CdHgI₄ in No. 115 by PET-OMat-S+D3(BJ) (machine-learned potential) -> shear modulus (VRH average) 5.84 GPa, Young's modulus (Voigt–Reuss–Hill average) 15.37 GPa, elastic stiffness c11 30.64 GPa, elastic stiffness c12 5.02 GPa, elastic stiffness c13 10.74 GPa, elastic stiffness c33 14.96 GPa
YScN₂ in No. 123 by GGA-PBEsol -> shear modulus (VRH average) 140.7 GPa, Young's modulus (Voigt–Reuss–Hill average) 337.3 GPa, elastic stiffness c11 372.4 GPa, elastic stiffness c12 94.05 GPa, elastic stiffness c13 91.44 GPa, elastic stiffness c33 379.6 GPa